crystal	symmetry	case	functional	electron affinity (EA) [eV]
AgGaTe2 (silver gallium telluride)	#160	(11-20) surface, 11.1 Å film	HSE06	4.4
RbK5P2	P3m1	(11-20) surface, 8.5 Å film	r2SCAN+D3(BJ)-ATM	2.0